First-principles data

r2SCAN+rVV10 run on the 180° domain wall on (010) in polar orthorhombic (Pca21) Hf0.375Zr0.625O2, with the tetragonal pattern reversed and the polar layers in register, which is locally Pbca, one random arrangement of 168 sites (remark: not checked against measurements) finished: domain wall energy = -30 mJ/m², mean barrier for the wall to move one step, held flat (with oxygen crossing the cation plane) = 230 mJ/m²